Calculated properties

Compound  System  Functional  Greatest kinetic energy of any other atom (after a recoil of 11.9 eV) [eV]  Greatest kinetic energy of any other atom (after a recoil of 14.3 eV) [eV]  Greatest kinetic energy of any other atom (after a recoil of 17.2 eV) [eV]  Greatest kinetic energy of any other atom (after a recoil of 20.6 eV) [eV]  Greatest kinetic energy of any other atom (after a recoil of 24.8 eV) [eV]  Greatest kinetic energy of any other atom (after a recoil of 29.7 eV) [eV]
HfO2  O PKA, baddeleyite structure, monoclinic angle β = 99°, a < b < c, 0 K, cell size 192 atoms, knock-on atom 4-coordinated by hafnium, initial momentum tilted about 3° from [100] and 61° from one of its outward bond vectors, recoil axis offset 1.1 Å from the oxygen atom 2.8 Å ahead  r2SCAN molecular dynamics  2.6  3.5  3.5  2.1  2.7  3.3